First-principles data

[GGA-PBEsol] cubic TiAg3 (Pm-3m), (111) facet, 4.7 Å film: WF = 4.40 eV
[HSE06@PBE] rock-salt AgCl (Fm-3m): calculated electronic band gap = 2.35 eV [expt.: band gap 3.25 eV]
[PET-OMAD-S (machine-learned potential)] tetragonal Zn6Te4SSe (P-4m2): atomic volume = 25.5 Å³/atom
[PW91] tetragonal Zr2N (P42/mnm), (001) facet, 8.2 Å film: average DOS within approximately ±0.2 eV of the Fermi level = 0.877 states/eV per atom